Computed values

With DFT (r2SCAN), we obtain for tetragonal Sc5MgZn4 (P4/mmm, tetragonal) a ρλ along the worst axis of 18.8 ×10⁻¹⁶ Ω m².
With DFT (r2SCAN), we obtain for orthorhombic Ba3In2Si3 (Cmcm, orthorhombic) a ρλ along the worst axis of 117 ×10⁻¹⁶ Ω m².